DFT results

| formula | symmetry | method | remark | result |
|---|---|---|---|---|
| ZnO | F-43m | r²SCAN+SOC | The undoped crystal's own electrons and holes change the coefficient by 10 μV/K or more up to 10¹⁸ per cm³ at 900 K, and the second set's often at heavier doping and lower temperature too. Those values hang on the gap, and on giving electrons and holes the same relaxation time. r2SCAN usually makes a gap too narrow. HSE06 gives these bands a gap of 2.39 eV | ni(600 K) 1.1e+15 cm^-3; ni(900 K) 8e+16 cm^-3 |
| hessite (Ag2Te) | - | r²SCAN+SOC | The undoped crystal's own electrons and holes change the coefficient by 10 μV/K or more up to 10²⁰ per cm³ at 300 K, up to 10²⁰ at 600 K and up to 10²⁰ at 900 K, and the second set's often at heavier doping and lower temperature too. Those values hang on the overlap, and on giving electrons and holes the same relaxation time. r2SCAN can close a real gap. HSE06 gives these bands a gap of 0.03 eV | ni(300 K) 1.1e+19 cm^-3; ni(600 K) 2.5e+19 cm^-3; ni(900 K) 4.4e+19 cm^-3 |